formula	case	method	remark	result
pristine (0001) facet of α-phase Al2O3	surface Al atom (bonded to 6 O; 0.7 Å below the adsorbate-free surface's top heavy atom) beside the adsorbed product of the step Hf(NEtMe)4 → Hf(NEtMe)3* + NEtMe*, adsorbed at an areal density of 0.73/nm²	HSE06 ΔSCF on r2SCAN+rVV10 geometries	its lab check passed, but had no case like this; the product may have lower forms	Al 2p3/2 BE shift from the substrate signal -0.09 eV
pristine RuAl (110) facet	surface Al atom (bonded to 6 Ru and 3 Al, and to Cl of the adsorbate; level with the adsorbate-free surface's top heavy atom; one of 2 alike) beside reacted GaCl3 (split into ClGa (on Ru) and 2 × Cl (on Al and Ru)), adsorbed at an areal density of 1.00/nm²	r2SCAN ΔSCF on r2SCAN+rVV10 geometries	its lab check passed, but had no case like this; other products may be lower	Al 2p3/2 BE shift from the substrate signal 0.66 eV; initial-state term of ΔE_B(Al 2p3/2) relative to the substrate line 0.79 eV; relaxation contribution to the Al 2p3/2 chemical shift with respect to the substrate peak -0.13 eV